Computed values

crystal & space group & case & theory & remark & result \\
\hline
ordered BaS0.25Se0.75 & R-3m, #166 & (11-20) facet, thickness t = 11.5 Å & HSE06 hybrid DFT & - & computed band-gap energy 2.41 eV \\
Nb3Te & Pm-3n & Li substituting for Nb, 8.33% Li & DFT (PBEsol) & - & density of states N(E) averaged over approximately E_F ± 0.4 eV 0.593 states/eV per atom \\
BiIn2Mg & P4/mmm, #123 & - & DFT (PBEsol) & doubtful & density of states N(E) averaged over approximately E_F ± 0.4 eV 0.449 states/eV per atom \\
GeSi2 & P21/m, #11 & neutral Si-on-Ge antisite defect (SiGe) (next to 4 Si), calculated in a cell of 48 atoms & DFT (PBEsol) & - & average nearest-neighbor outward relaxation at the defect site -0.037 angstrom; largest displacement of a host atom 0.040 angstrom \\